Computed values

Within r²SCAN+rVV10, Pca2₁ ZrO2 (film orientation (101), biaxial strain ε = 0%) is found to have an effective coordination number (ECN) of Zr of 6.8, a mean bond length around Zr of 2.147 Å, an effective coordination number (ECN) of O of 3.4 and a mean bond length around O of 2.145 Å.